DFT results

| Crystal | Space group | Case | Theory | Average volume per atom [Å^3/atom] |
|---|---|---|---|---|
| AgAu | #51 | (3+3) SL | r2SCAN | 17 |